First-principles data

Crystal, Symmetry, System, Method, Result
monoclinic TaWGe2Si2, "C2/m, No. 12", -, MACE-MPA-0 (machine-learned potential), lowest optical phonon frequency at Γ (imaginary shown as negative) 117.1 cm^-1
monoclinic HfTiO4(010) surface, "Pc, No. 7", film 15.8 angstroms in thickness, PBEsol, electron affinity (EA) 4.81 eV